DFT results

Crystal	Space group	System	Method	Result
LaPtP	P-6m2, No. 187	-	TPSS	volume 21.1 Å³/atom
VFeF6	R-3, No. 148	(0001) biaxial strain, ε = -2%	optB88-vdW	magnetic moment per atom 0.38 μB/atom